With r2SCAN meta-GGA, we obtain for crystalline WZr on amorphous ZrO2 with 2 O/nm² between them (remark: a learned potential made the glass) a vacuum work function of the electrode cleaved from the insulator of 4.129 eV and a work per unit area to separate the interface without relaxation of 4.139 J/m^2.
Calculations on the a-ZrO2/crystalline MoRu interface, with 4.5 O/nm² at the interface with r2SCAN meta-GGA (remark: a learned potential made the glass) yield a vacuum work function of the electrode cleaved from the insulator of 5.338 eV and a work per unit area to separate the interface without relaxation of 2.909 J/m^2.
With r2SCAN meta-GGA, we obtain for the a-ZrO2/largely disordered Cd3Hf interface, with 4.5 O/nm² at the interface (remark: a learned potential made the glass) a vacuum work function of the electrode cleaved from the insulator of 4.874 eV.
With r2SCAN meta-GGA, we obtain for the a-Al2O3/largely disordered Zr3Rh interface, with 7 O/nm² at the interface (remark: a learned potential made the glass) a vacuum work function of the electrode cleaved from the insulator of 3.840 eV.
With r2SCAN meta-GGA, we obtain for the a-Al2O3/crystalline TaTiN2 interface (remark: a learned potential made the glass) a vacuum work function of the electrode cleaved from the insulator of 4.995 eV and a work per unit area to separate the interface without relaxation of 0.833 J/m^2.
Calculations on the a-Al2O3/crystalline NbZrN2 interface, with 4.5 O/nm² at the interface with r2SCAN meta-GGA (remark: a learned potential made the glass) yield a vacuum work function of the electrode cleaved from the insulator of 5.617 eV.
Calculations on crystalline Ni3Ta on amorphous HfSiO4 with 7 O/nm² between them with r2SCAN meta-GGA (remark: a learned potential made the glass) yield a vacuum work function of the electrode cleaved from the insulator of 5.259 eV and a work per unit area to separate the interface without relaxation of 2.051 J/m^2.
With r2SCAN meta-GGA, we obtain for Pt3Ir on amorphous Al2O3 (remark: a learned potential made the glass) a vacuum work function of the electrode cleaved from the insulator of 5.369 eV and a work per unit area to separate the interface without relaxation of 1.186 J/m^2.
Calculations on the a-Al2O3/largely disordered CuSr interface with r2SCAN meta-GGA (remark: a learned potential made the glass) yield a vacuum work function of the electrode cleaved from the insulator of 2.615 eV and a work per unit area to separate the interface without relaxation of 2.714 J/m^2.
With r2SCAN meta-GGA, we obtain for the a-HfO2/Ir3V interface (remark: a learned potential made the glass) a vacuum work function of the electrode cleaved from the insulator of 4.654 eV and a work per unit area to separate the interface without relaxation of 2.481 J/m^2.
Calculations on the a-ZrO2/crystalline Hf3Al interface, with 2 O/nm² at the interface with r2SCAN meta-GGA (remark: a learned potential made the glass) yield a vacuum work function of the electrode cleaved from the insulator of 3.750 eV and a work per unit area to separate the interface without relaxation of 4.573 J/m^2.
Calculations on the a-ZrO2/crystalline Al3Tc interface, with 2 O/nm² at the interface with r2SCAN meta-GGA (remark: a learned potential made the glass) yield a vacuum work function of the electrode cleaved from the insulator of 4.319 eV and a work per unit area to separate the interface without relaxation of 2.652 J/m^2.
Calculations on the a-Al2O3/crystalline TaTi interface, with 7 O/nm² at the interface with r2SCAN meta-GGA (remark: a learned potential made the glass) yield a vacuum work function of the electrode cleaved from the insulator of 4.194 eV and a work per unit area to separate the interface without relaxation of 1.954 J/m^2.
Calculations on the a-HfSiO4/Ni3Al interface with r2SCAN meta-GGA (remark: a learned potential made the glass) yield a vacuum work function of the electrode cleaved from the insulator of 4.327 eV and a work per unit area to separate the interface without relaxation of 1.201 J/m^2.
With r2SCAN meta-GGA, we obtain for the a-HfSiO4/crystalline Hf3ZrN4 interface, with 2 O/nm² at the interface (remark: a learned potential made the glass) a vacuum work function of the electrode cleaved from the insulator of 4.376 eV and a work per unit area to separate the interface without relaxation of 2.727 J/m^2.
With r2SCAN meta-GGA, we obtain for the a-HfO2/largely disordered Tl3Nb interface, with 2 O/nm² at the interface (remark: a learned potential made the glass) a vacuum work function of the electrode cleaved from the insulator of 4.227 eV and a work per unit area to separate the interface without relaxation of 1.629 J/m^2.
With r2SCAN meta-GGA, we obtain for the a-ZrO2/GaZr interface (remark: a learned potential made the glass) a vacuum work function of the electrode cleaved from the insulator of 3.518 eV and a work per unit area to separate the interface without relaxation of 2.668 J/m^2.
With r2SCAN meta-GGA, we obtain for the a-Al2O3/crystalline Pd3Mo interface, with 2 O/nm² at the interface (remark: a learned potential made the glass) a vacuum work function of the electrode cleaved from the insulator of 5.492 eV and a work per unit area to separate the interface without relaxation of 1.942 J/m^2.
With r2SCAN meta-GGA, we obtain for the a-Al2O3/crystalline NbScC2 interface, with 4.5 O/nm² at the interface (remark: a learned potential made the glass) a vacuum work function of the electrode cleaved from the insulator of 4.765 eV.
With r2SCAN meta-GGA, we obtain for the a-HfSiO4/NiSi interface (remark: a learned potential made the glass) a vacuum work function of the electrode cleaved from the insulator of 4.695 eV and a work per unit area to separate the interface without relaxation of 0.606 J/m^2.
With r2SCAN meta-GGA, we obtain for the a-Al2O3/largely disordered AlY interface, with 4.5 O/nm² at the interface (remark: a learned potential made the glass) a vacuum work function of the electrode cleaved from the insulator of 3.145 eV.
With r2SCAN meta-GGA, we obtain for the a-ZrO2/largely disordered NiSr interface, with 7 O/nm² at the interface (remark: a learned potential made the glass) a vacuum work function of the electrode cleaved from the insulator of 2.749 eV.
Calculations on the a-ZrO2/crystalline WZrC2 interface, with 4.5 O/nm² at the interface with r2SCAN meta-GGA (remark: a learned potential made the glass) yield a vacuum work function of the electrode cleaved from the insulator of 4.927 eV.
With r2SCAN meta-GGA, we obtain for the a-Al2O3/crystalline Pd3Ni interface, with 4.5 O/nm² at the interface (remark: a learned potential made the glass) a vacuum work function of the electrode cleaved from the insulator of 5.845 eV and a work per unit area to separate the interface without relaxation of 1.792 J/m^2.